Computed values

monoclinic zirconium titanate in P2/c, no. 13, ε_biax = +1.2% in the (001) plane
functional: rigid-ion Morse (force field)
strain energy: 4.080 meV/atom
average in-plane normal stress (+ tensile, − compressive): 4.188 GPa

trigonal GaAl2As3 in P3m1, no. 156, ε_biax = +2% in the (11-20) plane
functional: r2SCAN
strain energy: 8.979 meV/atom
average in-plane normal stress (+ tensile, − compressive): 3.111 GPa

monoclinic TaNO in C2/m, no. 12, under uniaxial strain of -1% in the [010] direction
functional: SevenNet-0 (machine-learned potential)
strain energy: 1.010 meV/atom
stress along the uniaxial loading direction (positive for tension): -2.325 GPa

trigonal Si3Ge2Sn in P3m1, no. 156, under uniaxial strain of +0.75% in the [1-100] direction
functional: GFN1-xTB (tight binding)
strain energy: 0.287 meV/atom
stress along the uniaxial loading direction (positive for tension): 0.570 GPa

BaPSe3 in P21/c, +1.6% uniaxial strain along [001]
functional: PET-OMat-S (machine-learned potential)
strain energy: 0.951 meV/atom
stress along the uniaxial loading direction (positive for tension): 0.581 GPa

In2Au2O3S3 in C2, +2% biaxial strain in the (100) plane, other dimensions held
functional: PBEsol
strain energy: 4.488 meV/atom
average in-plane normal stress (+ tensile, − compressive): 2.257 GPa

rhombohedral TiRuO3 in R3c, no. 161, ε_biax = -2% in the (0001) plane
functional: PBEsol
strain energy: 6.387 meV/atom
average in-plane normal stress (+ tensile, − compressive): -5.230 GPa

tetragonal SRO in I4/mcm, no. 140, ε_biax = -1% in the (001) plane
functional: MACE-MPA-0 (machine-learned potential)
strain energy: 1.372 meV/atom
average in-plane normal stress (+ tensile, − compressive): -1.768 GPa